Computed values

otherwise clean Si(001)-2×1, with one C atom in the nearest like top site that isn't bonded to the site, reaction SiH3* → SiH2* + H* (decomposition of an adsorbed fragment; the group's H moves to a surface Si atom that is three or more bonds from its site) at the two atoms of one dimer (Si-SiH3 and Si-H), 2.36 nm² cell; r²SCAN+rVV10 (remark: a bare dimer is flat rather than buckled in some state; a structure isn't fully relaxed; its electronic state is in doubt); d(H–Si) at the TS (bond formed): 1.66 angstrom; TS bond length of the Si–H bond that is cleaved: 1.99 angstrom; lower bound on the imaginary frequency of the transition state: 864 cm⁻¹